Simulation summary

According to PBEsol, Co4PdZn5 [P2_1] has a mass per unit volume of 9.07 g/cm3, an energy relative to competing phases of 49 meV atom⁻¹ and a DOS(E_F) of 0.60 per eV per atom. At the r2SCAN+rVV10 level, ZnSi2O5 [P21] shows a calculated smallest valence-to-conduction band separation at the same k-point of 3.89 eV. According to r2SCAN+U, Ni2O5Sc2 [Pbam] has a mean atomic volume of 10 Å³/atom. According to r²SCAN, B2CoTa [Pnma] has a mean atomic volume of 9 Å³/atom. In the lab, FeO4P (phase not stated) shows a formation enthalpy of -299.6 kcal/mol (298 K). According to r2SCAN+U, FeO4P [C2] has an enthalpy of formation of -1.9 eV/atom. According to r²SCAN, C5Ta2Ti4 [C2/m] has a mass per unit volume of 8.09 g/cm3, an energy relative to competing phases of -25 meV atom⁻¹, an E_coh of 7.57 eV/atom and a DOS(E_F) of 0.32 per eV per atom. At the r²SCAN level, Sr3O2 [P-3m1] shows a mean atomic volume of 23 Å³/atom. At the r2SCAN+rVV10 level, In3P2 [P-4m2] shows a mean atomic volume of 26 Å³/atom. At the HSE06 level, Ag2GeMgS4 [Pmn2_1] shows a calculated smallest valence-to-conduction band separation at the same k-point of 2.21 eV. At the r2SCAN+rVV10 level, PbS2 [P-3m1] shows a net magnetic moment μ of 0.0 μB/atom. At the r2SCAN+rVV10 level, K5HfO3N [Pbca] shows a mass per unit volume of 3.49 g/cm3, an energy relative to competing phases of 106 meV atom⁻¹ and an E_coh of 4.07 eV/atom. According to r²SCAN, Ge2MnPd [Pmn2_1] has a net magnetic moment μ of 0.7 μB/atom. According to r2SCAN+rVV10, BiCu4O4 [P4/nmm] has a net magnetic moment μ of 0.0 μB/atom. At the r²SCAN level, Cr4Si3 [P-31m] shows a mean atomic volume of 12 Å³/atom. According to r²SCAN, Ca3LaN6NiTi2 [I4mm] (remark: the magnetic order is undecided) has a net magnetic moment μ of 0.1 μB/atom. At the r2SCAN with independent particles and HSE06's gap, at long wavelengths level, Rb3PdO2 [P41212] (gap: HSE06, wavelength: 589, thickness: 500) shows an independent-particle refractive index in the long-wavelength limit of 1.90 and an IPA birefringence Δn(0) in the static limit of 0.139.